DFT results

Task: estimate the DFT-r2SCAN result for BaAg5 in P6/mmm.
Answer: wavenumber of the most intense Raman band 81 cm⁻¹